First-principles data

Within HSE06 on r2SCAN geometries, an H atom (neighbours Ga at 1.55 Å (which has 3 O); nearest O at 2.69 and 2.71 Å) at an O vacancy holding one H (charge 0; as H on metal; the missing O was bonded to 2 In and 1 Ga; nearest metals Ga at 2.0 Å, In at 2.3 Å, In at 2.9 Å, Ga at 3.0 Å and In at 3.5 Å) in low-density non-crystalline InGaZnO4 (mass density 5.24 g/cm³) (remark: not checked against measurements; a learned potential made the glass; it may ionize in a larger cell; this form is never the stable one in HSE06) is found to have an isotropic hyperfine constant A_iso of ¹H of 7.6 MHz, a ¹H hyperfine interaction along the principal axis of weakest coupling of 6.8 MHz, an A_mid(¹H) (hyperfine principal value of intermediate magnitude) of 7.0 MHz and a largest-magnitude principal value of the ¹H hyperfine tensor of 9.1 MHz.